## reaction Rh(acac)(cod)* → Rh(cyclo[CH2CH2CHCHCH2CHCHCH])(acac)* + H* on Rh(111) precovered with 15.9 Zn per nm², 1.57 nm² cell, acac: acetylacetonate, cod: 1,5-cyclooctadiene
r²SCAN+rVV10//rev-vdW-DF2 results
remark: the same calculation in rev-vdW-DF2 missed its lab check on clean surfaces' barriers; the slab's lower magnetic state isn't used
activation energy (Ea) relative to the adsorbed reactant state: 1.48 eV
TS energy vs. gas-phase reactant: 0.44 eV

## loss of the cyclic CH2CHCHCHCHCH ligand from adsorbed Ir(cyclo-CH2CHCHCHCHCH) to the Ir(100) surface, leaving Ir*
r²SCAN+rVV10//rev-vdW-DF2 results
remark: the same calculation in rev-vdW-DF2 missed its lab check; an earlier saddle may be higher
activation energy (Ea) relative to the adsorbed reactant state: 0.57 eV